rhombohedral Mg3Ga2S6 (R3) | r2SCAN | electrons per atom (filled shells, Ga 4s): 0.9 | band centre from the valence band top (filled shells, Ga 4s): -7.67 eV | electrons per atom (filled shells, Ga 4p): 1.7 | electrons per atom (filled shells, S 3p): 5.0 | band centre from the valence band top (filled shells, S 3p): -2.14 eV
Sr2AuAs (R-3m) | r2SCAN+SOC | valence split off energy: 0.27 eV | valence spin splitting: 0.00 meV | valence spin splitting coefficient α: 0.00 eV Å | conduction spin splitting: 0.00 meV | conduction spin splitting coefficient α: 0.00 eV Å
tetragonal CaMgSn2 (P4/mmm) | r2SCAN | nearest neighbours (Ca–Sn): 3.26 Å | nearest neighbours (Mg–Sn): 3.26 Å
rhombohedral Au3SnBi3 (R-3) | r2SCAN+rVV10 | unscreened plasma energy of free electrons: 3.90 eV | least unscreened plasma energy over polarisations: 3.81 eV | lowest plasmon: 11.10 eV | plasmonic quality −ε1/ε2 at 633 nm: 0.46 | sunlight absorbed by an opaque piece: 31 % | daylight through a 10 nm film: 16 %
orthorhombic Hf3Ti2Al (Cmmm) | r2SCAN | calculated band gap with spin-orbit coupling: 0.00 eV
rhombohedral Sr4Ag2Zn (R-3m) | r2SCAN | mean Bader basin volume (Sr): 24.8 Å³ | mean Bader basin volume (Ag): 50.5 Å³ | mean Bader basin volume (Zn): 36.2 Å³
tetragonal La2ScPd4Ga3 (P-4m2) | r2SCAN | colour CIELAB (L*): 78 | colour CIELAB (a*): -2 | colour CIELAB (b*): 11 | colour CIELAB (C*): 11
tetragonal WMo8 (I4/mmm) | r2SCAN | bulk modulus: 279 GPa
tetragonal Ba2Pd4ZnAs3 (P-4m2) | r2SCAN | states at the Fermi level: 0.52 per eV per atom
MgTaRhIr (F-43m) | r2SCAN | volume: 15.4 Å³/atom
orthorhombic BaLuCuS3 (Cmcm) | r2SCAN | hole mass (along a): 0.50 m_e | hole mass (along c): 1.4 m_e | hole mass (along b): 2.3 m_e
triclinic V3MoAl (P-1) | r2SCAN | plasma frequency: 2.21 eV | rms Fermi velocity: 1.84 ×10⁵ m/s | resistivity times mean free path: 20.2 ×10⁻¹⁶ Ω m² | lowest plasma frequency: 1.97 eV | highest plasma frequency: 2.39 eV | resistivity times mean free path along best axis: 17.2 ×10⁻¹⁶ Ω m²